{"formula": "ordered MgS0.5Se0.5", "sg": "P3m1", "xc": "PET-MAD-S 1.6 (machine-learned potential)", "remark": "without LO-TO splitting", "highest optical phonon frequency at Γ [cm-1]": 335}
{"formula": "Zn3SSeTe", "sg": "P3m1", "xc": "DFT-PBEsol", "remark": "without LO-TO splitting", "highest optical phonon frequency at Γ [cm-1]": 322}
{"formula": "half-Heusler GePtZr", "sg": "F-43m", "case": "in the unit cell of TiPtGe", "xc": "DFT-r2SCAN", "remark": "without LO-TO splitting", "highest optical phonon frequency at Γ [cm-1]": 259}
{"formula": "AsBaCd2P", "sg": "P4mm", "xc": "PET-OMat-S+D3(BJ) (machine-learned potential)", "remark": "without LO-TO splitting", "highest optical phonon frequency at Γ [cm-1]": 279}